Calculated properties

compound & space group & case & functional & near-Fermi-level density of states (DOS, window half-width ≈ 0.2 eV) [states/eV per atom] & strain-induced change in total energy [meV per atom] & uniaxial stress (tension positive) [GPa] \\
\hline
TiRu$_2$RhAl$_2$ & Cmmm & +2.4% strain along [010], no Poisson relaxation & r2SCAN+SOC & 0.364 & 8.720 & 8.420 \\